* bare Ru(0001) versus amorphous Si3N4 with 4.3 NH2 and 4.3 NH per nm², initial uptake of bis(ethylcyclopentadienyl)ruthenium after the inhibitor N,N-dimethylaniline (100 Pa; a layer with a one-molecule gap in each cell wherever it stays), precursor at 10 Pa: transition-state theory on optB88-vdW//r2SCAN+rVV10 (no better than guessing on published processes) (remark: r2SCAN+rVV10 missed its lab check on sticking probabilities; first steps on ideal surfaces, not a film's selectivity; one patch of a glass that a learned potential made; the slab has a lower form; this approach missed its lab check on selectivity; uptake on Ru(0001) is rough; uptake on Si3N4 is rough) log10 of the Ru(0001)/Si3N4 uptake rate ratio at 150 °C 20.4, log10 of the Ru(0001)/Si3N4 uptake rate ratio at 250 °C 17.5, log10 of the Ru(0001)/Si3N4 uptake rate ratio at 350 °C 15.5